Computed values

6-coordinate surface site on α-AlF3(01-12), reaction Al(N2H4)* + N2H4(g) → Al(N2H4)2* at a top Al atom (originally bonded to 6 F), 1.92 nm² surface cell by ωB97M-V//r2SCAN+rVV10 (remark: not checked against measurements; a state may be metastable) -> energy change on ligand uptake 0.11 eV
gas-phase conversion of SiHFI2 to SiF2I2 via protonolysis by HF with release of H2 by r2SCAN-D4//ωB97X-D3(BJ) -> molar reaction enthalpy ΔrH at T = 298 K -137.3 kJ mol⁻¹
In-Ga-O in the amorphous phase (In:Ga at. ratio 1:2), Ga atom (bonded to 4 O; 2.84 Å from the defect) at interstitial H (charge +1; as a hydroxyl; nearest metals Ga at 2.3 Å, Ga at 2.7 Å, In at 2.7 Å, Ga at 2.8 Å and Ga at 2.9 Å) by r²SCAN (remark: such values missed their lab check; a learned potential made the glass; includes a lasting rearrangement of the glass) -> C_Q(⁷¹Ga) 22.6 MHz, quadrupolar asymmetry parameter ηQ 0.47
tausonite (strontium titanium trioxide), calcium on the strontium site (Ca_{Sr}) by HSE06 -> shortest Ca–O bond length, q = +2 2.33 angstrom, distance of the Ca atom from the lattice site, charge +2 0.30 angstrom, shortest Ca–O bond length, q = 0 2.53 angstrom, distance of the Ca atom from the lattice site, charge 0 0.08 angstrom
PH2(a) → PH(a) + H(a) on the Al-terminated (10-11) face of Ni2Al3 by RPBE//rev-vdW-DF2 (remark: not checked against measurements) -> ΔE of reaction with adsorbates at infinite separation -0.44 eV
amorphous indium gallium zinc oxide with an atomic ratio of In:Ga:Zn = 2:1:3, 18 non-hydroxyl O atoms (those within 4 Å of the defect) at an O vacancy holding two H (charge +2; as one H on metal and a hydroxyl; the missing O was bonded to 1 Ga and 3 Zn; nearest metals Zn at 1.9 Å, Zn at 2.0 Å, Zn at 2.3 Å, Ga at 3.1 Å and Zn at 3.4 Å) by r²SCAN (remark: not checked against measurements; a learned potential made the glass; without the cell's charged background, about 0.2 eV higher per unit of positive charge) -> average O 1s XPS binding-energy shift (initial-state approximation, referenced to the same atoms without the defect) 0.17 eV
reaction Cu(acac)* → Cu* + acac* on Al/Cu-terminated η2-CuAl(001) (axes b < c < a), acac: acetylacetonate by RPBE//rev-vdW-DF2 -> activation barrier relative to the adsorbed reactant 0.17 eV
otherwise hydrogen-terminated Si(001)-2×1 surface, reaction Ga(CH3)2* + H* → GaCH3* + CH4(g) (elimination from an adsorbed fragment; the group's CH3 leaves with the other site's H) at neighbouring atoms of two dimers in one row (Ge-Ga(CH3)2 and Ge-H), 2.36 nm² supercell by r2SCAN+rVV10 -> μz(TS) − μz(initial surface) per cell with z pointing out of the surface 0.18 e Å, Hirshfeld charge on the reacting Ge atom in the transition state -0.04 e, Hirshfeld charge on the reacting H atom in the transition state 0.00 e, Hirshfeld charge on the reacting Ga atom in the transition state 0.33 e, Hirshfeld charge on the reacting C atom in the transition state -0.17 e, change in slab dipole per cell along the outward normal from before to after the step, once any volatile product has left -0.04 e Å